r2SCAN predicts that indium(III) arsenide in F-43m, no. 216 (compressed along the [110] axis, cell otherwise free to relax) (remark: past the first instability in r2SCAN) has a d_min(In–As) at peak stress (neighbor pairs of the unstrained lattice) of 2.6 angstrom and a d_max(In–As) at peak stress over pairs that are neighbors at zero strain of 2.62 angstrom.